DFT results

Crystal  Space group  System  Method  Remark  Result
iridium dioxide (IrO<sub>2</sub>)  #136  I<sub>i</sub> diffusion, along the slowest direction, in the (001) plane  PBEsol + harmonic transition-state theory on rescaled r2SCAN geometries and vibrations  not checked against measurements; the small cell strains the interstitial, raising its energy; in at least one functional the barrier is too small to resolve; most of the impurity would be trapped at vacancies, so a measured diffusivity would be lower; reaching this path from the most stable site may cost more  common logarithm of the diffusion constant in m² s⁻¹ at 100 °C -22.7; common logarithm of the diffusion constant in m² s⁻¹ at 400 °C -15.5; common logarithm of the diffusion constant in m² s⁻¹ at 800 °C -12.1; effective activation energy of diffusivity, −k<sub>B</sub> d(ln D)/d(1/T), at 400 °C 1.20 eV; log₁₀ of the diffusivity prefactor in m²/s at 400 °C -6.5
α-cristobalite SiO<sub>2</sub>(101) surface with 4.9 single silanol groups per nm²  -  band of the antisymmetric C-H stretch of CH3 bonded to Hf (2 modes per cell) at the reacting site after the step O-H* + HfCp2Me2 → O-Hf(C5H5)2Me* + CH4, simulation cell of 1.6 nm²  rev-vdW-DF2  the product may have lower forms  d<sub>avg</sub> of the bonds involved in the stretching mode 1.105 Å
amorphous Ga-Zn oxide (Ga:Zn = 5:1)  -  O atom (bonded to 2 Ga and 1 Zn; 3.00 Å from the defect) at an O vacancy holding one H (charge +1; as H on metal; the missing O was bonded to 3 Ga; nearest metals Ga at 1.8 Å, Ga at 2.1 Å, Ga at 2.9 Å, Ga at 3.1 Å and Ga at 3.7 Å)  HSE06 on r2SCAN geometries  such values missed their lab check; a learned potential made the glass; includes a lasting rearrangement of the glass  NQCC C_Q for ¹⁷O 5.92 MHz
Si(111) surface whose outermost atoms are each bonded to one terminal H  -  ordered monolayer of the alkene C13H27N (Si-H* + R-CH=CH2 → Si-CH2CH2R*, R = 11-aminoundecyl), packing density 5.21 molecules/nm², 2 per supercell  optB88-vdW on rev-vdW-DF2 geometries  not checked against measurements  energy of reaction per attached molecule starting from the unfunctionalised substrate and the gas (negative if downhill) -2.20 eV
dissociation of adsorbed NH<sub>3</sub> into NH<sub>2</sub>* and H* on Ru(10-15) bearing 2.2 trimethylenemethane per nm²  -  1.35 nm² cell, tmm: trimethylenemethane  RPBE//rev-vdW-DF2  the layer rearranges into a lower form than its reference; the layer has a lower arrangement that the search missed; counts from the reactant's rearranged layer; the top may be too high, as its layer is in a higher form than the reactant's; the search may have missed a lower arrangement of the layer  barrier height from the adsorbed reactant to the transition state 0.63 eV
amorphous gallium zinc oxide with an atomic Ga:Zn ratio of 2:1  -  O atom (bonded to 3 Ga and 1 Zn at 1.94 to 2.09 Å), pristine, quenched model 6  LAK on r2SCAN geometries  such values missed their lab check; a learned potential made the glass; the sign means little, as η is near 1  NQCC C_Q for ¹⁷O 2.77 MHz
wurtzite zinc(II) oxide  -  vacancy–Li defect pair (V<sub>O</sub>–Li<sub>Zn</sub>), charge 0, spin 1/2, about Cs symmetry, nucleus: Li with 3 O at 1.88 Å, part of the defect, 3.56 Å from the atom with the most spin  r2SCAN on HSE06 geometries  this charge is never the stable one  ⁷Li isotropic hyperfine coupling constant -0.22 MHz; axial component b of the ⁷Li hyperfine tensor (A∥ = A<sub>iso</sub> + 2b) 0.88 MHz; ⁷Li quadrupolar coupling constant C<sub>Q</sub> -0.42 MHz; net unpaired spin inside the atomic Voronoi polyhedron 0.042 electrons
reaction AlH3(N(CH3)3)* → AlH3* + N(CH3)3* on Al-terminated θ-CuAl2(001) precovered with 6.2 I per nm²  -  A = 1.46 nm²  optB88-vdW//rev-vdW-DF2  the same calculation in rev-vdW-DF2 missed its lab check on clean surfaces' barriers; the surface itself rearranges; any barrier to entering the layer is left out; no saddle, and the path may rise further  highest energy on the proposed pathway, relative to the vapor-phase reactant -0.05 eV